Crystal; Symmetry; Theory; Result
Mg3 Zn11; Immm; r2SCAN; "spectral width of the hyperbolic regime 0.00 eV; mean imaginary dielectric constant ε₂ due to interband transitions at wavelengths of 800 to 2500 nm 57"
Mn2 V3 W1; P4/mmm; r2SCAN; "reflectance (λ = 450 nm) 53 %; reflectance (λ = 550 nm) 55 %; reflectance (λ = 633 nm) 59 %; reflectance (λ = 650 nm) 59 %"
Cu2 Ga1; Pnma; r2SCAN; "Cu 3d contribution to N(EF) in states per eV per Cu atom 0.083; Ga 4s contribution to N(EF) in states per eV per Ga atom 0.068; Ga 4p contribution to N(EF) in states per eV per Ga atom 0.35"
As1 Co1 Ni14; Amm2; r2SCAN; "per-atom electron population of the occupied As(4p) states 3.8; occupied As 4p band center relative to the Fermi level -5.97 eV"
Al1 Mg2 S8 Ti3; R-3m; r2SCAN; "normalized volume derivative of the magnetic moment, (V/M)(dM/dV) 0.25; bulk modulus B 80.9 GPa"
RbAgCmTe3; Cmcm; r²SCAN+rVV10; "average Bader volume of Rb 28.3 Å3; average Bader volume of Ag 22.8 Å3; average QTAIM atomic volume of Cm 21.5 Å3; average Bader volume of Te 43.4 Å3"
Cl12 La7 P1; R-3; r²SCAN+rVV10; "ab-plane hole mass 0.77 mₑ; mh* (∥ c) 1.0 mₑ"
Au1 Sc1 Se3 Sr1; Cmcm; r2SCAN; energy spacing of the two uppermost valence bands 0.03 eV
Si3 Sr3 Zn2; Cmcm; r2SCAN; "unscreened plasma frequency 2.18 eV; root-mean-square Fermi velocity 2.88 ×10⁵ m/s; electrical resistivity times electron MFP 38.1 ×10⁻¹⁶ Ω m²; minimum plasma frequency 1.51 eV; maximum Drude plasma frequency 2.90 eV; product of bulk resistivity and mean free path (ρ0λ) along the optimal axis 26.7 ×10⁻¹⁶ Ω m²"
BaYFe2O5; P4/mmm; r²SCAN+U; "principal EFG component Vzz at the Fe site -0.70 ×10²¹ V/m²; quadrupole asymmetry parameter for iron 0.00"
Ag2 Br8 Rb1 Te1; P-1; r²SCAN+rVV10; atomic volume 31 Å3/atom
Al2 Cu1 Pt9; P4/mmm; r2SCAN; "Pt 5d contribution to N(EF) in states per eV per Pt atom 0.90; Cu 3d contribution to N(EF) in states per eV per Cu atom 0.47; Al 3p contribution to N(EF) in states per eV per Al atom 0.13"
Sc3AsP2; P-3m1; r2SCAN; ΔHf -1.7 eV/atom
SrSO4; Cmcm; r²SCAN with spin–orbit coupling; "valence-band spin splitting 0.00 meV; valence-band spin-splitting coefficient α 0.00 eV Å; CB spin splitting 0.00 meV; linear spin-splitting coefficient of the conduction band 0.00 eV Å"
B4 Ta1 W3; Pmm2; r2SCAN; "average Ta Bader charge 1.33 e; average W Bader charge 0.74 e; average B Bader charge -0.88 e"
Cd1 Cl2 O2 Pb1 Sr1; Cm; r2SCAN; electron band mass 1.00 mₑ
In1 La6 Zn5; Cmmm; r2SCAN; "rigidity modulus 22.6 GPa; elastic modulus 58.6 GPa; lateral contraction ratio ν 0.30; calculated density 6.47 g/cm^3; bulk modulus B 47.8 GPa; universal anisotropy index A^U 1.5"
Al2 Mg1 Mn1 Pt4; R-3m; r2SCAN; net magnetization 0.6 μ_B/atom
Br2 Ga2 I4 Zr1; C2/m; r²SCAN+rVV10; "principal EFG component Vzz at the Br site 14.7 ×10²¹ V/m²; quadrupole asymmetry parameter for bromine 0.07; magnitude of CQ(Br) 110 MHz; Br NQR frequency ν_NQR (highest line) 54.8 MHz"
Ba2Pd6CuSi; C2/m; r2SCAN; "magnitude of CQ(Cu) 27.2 MHz; Cu NQR frequency ν_NQR (highest line) 13.7 MHz; principal EFG component Vzz at the Si site -4.90 ×10²¹ V/m²; quadrupole asymmetry parameter for silicon 0.15"
Sr2CuFeO6; P4/mmm; r²SCAN+U; "magnetization 0.037 T; spin polarization at the Fermi level -28 %"
Cu14ZnAl; Amm2; r2SCAN; maximum ρλ over the transport axes 9.04 ×10⁻¹⁶ Ω m²
La4P3; I-43d; r²SCAN+rVV10; "unscreened plasma frequency 2.32 eV; root-mean-square Fermi velocity 2.26 ×10⁵ m/s; electrical resistivity times electron MFP 21.6 ×10⁻¹⁶ Ω m²"
In11 Se16; P-4m2; r²SCAN+rVV10; "rigidity modulus 14.7 GPa; elastic modulus 39.8 GPa; lateral contraction ratio ν 0.36; calculated density 5.77 g/cm^3; bulk modulus B 46.9 GPa; universal anisotropy index A^U 2.6"